First-principles data

crystalline RuTa on amorphous HfO2 with 2 O/nm² between them by r²SCAN with HSE06 band edges (remark: a learned potential made the glass; doubtful) → p-type Schottky barrier 3.779 eV
yttrium fluoride (010) (Pnma) deposited on dimolybdenum nitride (001) (I4₁/amd) by r²SCAN+rVV10 (remark: an idealized interface; this method failed its lab check) → inverse areal capacitance of the interface with ions held fixed -1.0 m²/F, interface contribution to EOT (frozen ions) -0.4 Å
iridium(100) (Fm3̄m)/praseodymium oxychloride (001) (P4/nmm) interface by r²SCAN+rVV10 with HSE06 band edges (remark: this method failed a lab check: a barrier's change between two metals on one substrate; 4f levels left out) → n-type Schottky barrier 2.65 eV, p-type Schottky barrier 3.25 eV
iron monostannide (0001) (P6/mmm) deposited on barium tritelluride (100) (P4̄2₁m) by r²SCAN+rVV10 (remark: this method failed a lab check: work of separation) → work of separation per unit area 1.42 J m-2
yttrium orthosilicate (111̄) (C2/c) deposited on ruthenium(101̄1) (P6₃/mmc) by r²SCAN+rVV10 (remark: this method missed its lab check) → total (electronic + ionic) dielectric constant of the film's bulk phase along the interface normal 11.3, bulk-crystal electronic permittivity of the film material in the film's out-of-plane direction 3.33
a-Sc₂Ti₂O₇ on a silicon substrate by dielectric-dependent PBE0 (remark: a learned potential made the glass; this method failed its lab check) → calculated Eg of the dielectric 5.088 eV
largely disordered Be₃Hf/a-Al₂O₃, with 7 O/nm² at the interface by r²SCAN with HSE06 band edges (remark: a learned potential made the glass; doubtful) → p-type Schottky barrier 4.977 eV
6H-SiC(0001) with a pentatitanium trisilicide overlayer by r²SCAN with HSE06 band edges (remark: this method failed its lab check) → n-type Schottky barrier 0.95 eV, p-type Schottky barrier 1.96 eV [measured: Ti5Si3 on SiC (α): Schottky barrier for electrons 0.9 eV (n-type, polycrystalline silicide contact)]